Computed values

r²SCAN+rVV10 run on free-standing (101) slab of tetragonal (P42/nmc) HfO2 with 6 cation layers, indexed on a 3.6 × 3.6 × 5.2 Å cell, bare, doped with 1 Nb for Hf and 1 N for O per 45 Å² cell, dopants in the middle layers (remark: not checked against measurements; the doped film is only metastable) finished: minimum Nb–N distance = 1.86 angstrom, mean change of the bond vectors well away from the dopants = 0.04 angstrom